DFT results

α-cristobalite SiO2(101) with 4.9 NH2 per nm², etch step (*O)3Si(NH2) + HF(g) + HF(g) → (*O)3SiF + HF(g) + NH3(g) (HF replacing NH2, with a second HF as the proton's relay), 1.63 nm² cell; transition-state theory on r²SCAN+rVV10 (remark: this method missed its lab check on barriers; the products lie above the transition state; the surface is metastable, as it has a lower form); log₁₀[k(25 °C)/s⁻¹] for reaction from the adsorbed complex 1.4; log₁₀[k(250 °C)/s⁻¹] for reaction from the adsorbed complex 6.5; log₁₀[k(600 °C)/s⁻¹] for reaction from the adsorbed complex 9.2